HSE06 hybrid DFT run on polar orthorhombic (Pca21) HfO2 with Tb on 12.5% of the cation sites and compensating vacancies on 3.12% of the O sites, no applied stress, one SQS realization with cell contents Hf28Tb4O62 finished: mean static permittivity (at fixed strain) = 21.8, static permittivity along the long axis a (at fixed strain) = 18.9, static permittivity along b (at fixed strain) = 22.1, static permittivity along the polar axis c (at fixed strain) = 24.3
r2SCAN-D4//PBE0-D3(BJ) run on gas-phase reaction AlCl2(dmae) → AlCl2 + dmae, dmae: 2-dimethylaminoethoxo (remark: not checked against measurements) finished: bond dissociation enthalpy at 298 K = 546.9 kJ/mol
RPBE run on face-centered cubic Ir, Ti–vacancy pair (TiIr–VIr), in the lowest-energy configuration along its migration path (remark: a rival form or path lies close; the same calculation in PBEsol missed its lab check) finished: relaxation volume = -4.7 Å³
PBE0-D3(BJ)//ωB97X-D3(BJ) run on the gas-phase dissociative electron attachment e⁻ + GeMe2Cl2 → GeMeCl2⁻ + CH3 (remark: not checked against measurements) finished: thermochemical threshold energy at 0 K = 0.51 eV
HISS run on oxygen vacancy in amorphous In–Ga–Zn–O (In:Ga:Zn = 2:1:2), 161-atom supercell, sample 2, EF at the CBM, referenced to ½O2 (remark: a learned potential made the glass; not checked against measurements) finished: lowest formation energy plus long-range migration barrier (charge +2) = 4.20 eV
r2SCAN + SOC run on PdGa5 in I4/mcm, r2SCAN structure finished: product ρλ of resistivity and mean free path (constant mean free path, along a) = 29.8 ×10⁻¹⁶ Ω m², product ρλ of resistivity and mean free path (constant mean free path, along c) = 10.9 ×10⁻¹⁶ Ω m², product ρλ of resistivity and mean free path (constant mean free path, from the conductivity's mean over directions) = 18.9 ×10⁻¹⁶ Ω m²
LAK + Landauer transport run on P at the Σ5 (210)[001] symmetric tilt grain boundary in fcc Cu, substituting for Cu, 1.17 solute atoms per nm² (remark: the same calculation in r2SCAN missed its lab check on pure metals' clean boundaries; may not be converged) finished: specific resistance added to the clean boundary's = 0.135 fΩ m², specific resistance = 0.280 fΩ m², mean electron reflection probability = 24.4 %, Landauer conductance per area = 0.8724 ×10¹⁵ S/m²
detailed balance with unit sticking on RPBE//rev-vdW-DF2 run on adsorbed NH3 on Al-terminated θ-CuAl2(001) (remark: the same calculation in rev-vdW-DF2 missed its lab check on binding energies) finished: log10 of the desorption rate constant in s⁻¹ (200 °C) = 10.2, log10 of the desorption rate constant in s⁻¹ (300 °C) = 11.1, log10 of the desorption rate constant in s⁻¹ (400 °C) = 11.7
r2SCAN with HSE06 band edges run on 4H-SiC, W incorporated on the Si sublattice (WSi), Wyckoff 2a site with 4 C neighbours, mean distance 1.88 Å, chemical potentials set to the elemental phases (remark: not checked against measurements) finished: formation energy with Fermi level in mid gap = 4.25 eV, most stable charge with Fermi level in mid gap = 1 e
transition-state theory on r2SCAN+rVV10 run on clean (110) facet of W, reaction HfCp(NMe2)3 → C11H22HfN3* + H* (by C-H scission; HfCp(NMe2)3 = (cyclopentadienyl)tris(dimethylamido)hafnium) at a full inhibitor layer of bis(dimethylamino)dimethylsilane (bound by SiMe2(NMe2)2 → SiC4H12N* + C2H6N*; 1.3 per nm²), less one molecule per cell,, 1.48 nm² periodic slab, gas held at 10 Pa (remark: not checked against measurements; an unconfirmed saddle; assumes that the H is carried off; with estimated vibrations) finished: log10 of the net rate per site in s⁻¹, ignoring competing reactions (150 °C) = 4.1, log10 of the net rate per site in s⁻¹, ignoring competing reactions (250 °C) = 4.1, log10 of the net rate per site in s⁻¹, ignoring competing reactions (350 °C) = 4.0
optB88-vdW//rev-vdW-DF2 run on reaction Mo(cyclo[CCHCHCHCH])(Cp)* → Mo(Cp)* + cyclo[CCHCHCHCH]* on Mo(111) (remark: the same calculation in rev-vdW-DF2 missed its lab check) finished: activation barrier from the adsorbed reactant = 0.75 eV
HSE06 (partly with r2SCAN force constants) + T-matrix and Boltzmann transport run on ZnInGaO4 in R3m, Sn incorporated on the Ga sublattice (SnGa), ordered structure, charge state +1, phonon-carrier scattering neglected, defect concentration 1×10²⁰ cm⁻³, directionally averaged (remark: the same calculation in r2SCAN missed its lab check on dopants that give free carriers; the defect's scattering is probably a little low; the real, disordered material conducts heat much less well) finished: lattice thermal conductivity at 300 K (with only the defect's force-constant change) = 24.7 W/(m K)
CCSD(T)//PBE0-D3(BJ) run on gas-phase reaction Ge(OH)2 → Ge(OH) + OH (remark: not checked against measurements) finished: bond dissociation enthalpy at 298 K = 444.1 kJ/mol
optB88-vdW//rev-vdW-DF2 run on Al(N(CH3)2)Cp adsorbed on Al/Ir-terminated IrAl(110) (remark: the same calculation in rev-vdW-DF2 missed its lab check) finished: formation energy (against Al(s), CH4(g), NH3(g) and H2(g)) = 4.33 eV
PBE0-D3(BJ) on r2SCAN+rVV10 geometries run on hydrogenated amorphous silicon carbonitride (a-SiCN:H, 39 at.% H, Si36N22C28H54 cell), reaction Si-C + HCl → Si-Cl + H-C of one molecule with one Si-C bond, averaged over 2 representative bonds (remark: barely checked against measurements; the glass is a bond-switching model; probably about 0.2 eV too low, to judge by coupled cluster on molecules; many such bonds gave no path; the molecule may have easier ways to react) finished: transition-state energy (relative to the free gas and the empty glass) = 1.91 eV, activation barrier (from the molecule's lowest state beside the bond) = 2.21 eV
rev-vdW-DF2 run on Si substituting for one Al atom in the top layer of Al/Sc-terminated Al3Sc(111) (remark: this method missed its lab check on pure metals) finished: substitution energy (Si taken from solid Si, Al returned to solid Al) = -0.17 eV, segregation energy (from the like site 4.9 Å deep, negative if this site is favored) = -0.27 eV
RPBE//rev-vdW-DF2 run on dissociation of SiBr2CH3* into SiBrCH3* and Br* on the Si-terminated HfSi(210) surface (lattice parameters b < c < a) finished: activation barrier from the adsorbed reactant = 0.06 eV
PBEsol on HSE06 geometries run on β-Ga2O3, Cu incorporated on the Ga sublattice (CuGa), charge -1, spin 1/2, on the Ga site with 6 O at a mean 2.00 Å, about C1 symmetry, nucleus: Ga with 4 O at 1.82 to 1.88 Å, 3.32 Å from the atom with the most spin, mean of 2 alike (remark: the isotropic part lacks core polarization) finished: isotropic ⁶⁹Ga hyperfine coupling a = 21.7 MHz, axial ⁶⁹Ga hyperfine coupling b (A∥ = a + 2b) = 2.44 MHz
transition-state theory on optB88-vdW//r2SCAN+rVV10 (no better than guessing on published processes) run on clean (110) surface of tungsten in comparison with amorphous SiO2 bearing 4.1 OH per square nanometer, initial uptake of (cyclopentadienyl)tris(dimethylamido)hafnium after the inhibitor butyl(dimethylamino)dimethylsilane (100 Pa; a full layer wherever it stays), precursor partial pressure 10 Pa (remark: r2SCAN+rVV10 missed its lab check on sticking probabilities; first steps on ideal surfaces, not a film's selectivity; one patch of a glass that a learned potential made; the slab has a lower form; this approach missed its lab check on selectivity; uptake on SiO2 is rough; uptake on W(110) is rough) finished: log10 of the uptake rate on W(110) over that on SiO2 (150 °C) = -8.1, log10 of the uptake rate on W(110) over that on SiO2 (250 °C) = -7.1, log10 of the uptake rate on W(110) over that on SiO2 (350 °C) = -6.4
r2SCAN meta-GGA run on wurtzite AlN doped with La (16.7% of all cation sites), with the dopants filling adjacent c-planes in sequence, variable-cell relaxation to zero stress, Al40La8N48 supercell finished: static permittivity perpendicular to c (at fixed strain) = 12.14, static permittivity along c (at fixed strain) = 12.69
optB88-vdW//rev-vdW-DF2 run on decomposition of adsorbed SiI2N(C(CH3)(NCH3))(CH3) to adsorbed SiIN(C(CH3)(NCH3))(CH3) and adsorbed I over the Co/Si-terminated (100) surface of CoSi (remark: not checked against measurements; an adsorbate has partly split; close to its periodic image, so may depend on the cell's size) finished: reaction energy (each species adsorbed separately) = -0.34 eV
rev-vdW-DF2 run on substitutional Y on the Se site in freestanding 1T-PtSe2 monolayer (remark: depends on the cell's size; the same atoms are lower as another defect; a lower bound, as the guest's own compounds aren't counted; not checked against measurements) finished: formation energy when neutral (Pt-rich, with Y from hcp Y) = -0.78 eV, formation energy when neutral (Se-rich, with Y from hcp Y) = -0.34 eV
ωB97X-D3(BJ) run on gaseous NiCl(OH), name: chloro(hydroxo)nickel finished: zero-point energy = 0.364 eV
LAK on r2SCAN geometries run on In-Ga-Zn oxide (amorphous, 3:1:2 metal atomic ratio), O atom (bonded to 2 In and 1 Ga; to 3 In and 1 Ga without the defect; 2.77 Å from the defect) at an O vacancy (charge 0; the missing O was bonded to 2 In and 1 Ga; nearest metals In at 1.7 Å, In at 1.9 Å, Ga at 2.3 Å, In at 3.3 Å and In at 3.7 Å) (remark: such values missed their lab check; a learned potential made the glass; it may ionize in a larger cell) finished: quadrupole coupling C_Q of ¹⁷O = -4.01 MHz